DFT results

compound; space group; theory; result
ordered Mg₀.₈Zn₀.₂Pt₃; No. 123; r2SCAN; "number of 5d electrons per platinum atom in filled states 9.1; occupied Pt 5d band centre relative to EF -3.34 eV; number of 3d electrons per zinc atom in filled states 10; occupied Zn 3d band centre relative to EF -7.14 eV"
WNb₅Ta₂; No. 139; r2SCAN; "number of 5d electrons per tantalum atom in filled states 3.9; occupied Ta 5d band centre relative to EF -1.66 eV; number of 4d electrons per niobium atom in filled states 4.3; occupied Nb 4d band centre relative to EF -1.77 eV; number of 5d electrons per tungsten atom in filled states 4.9; occupied W 5d band centre relative to EF -1.87 eV"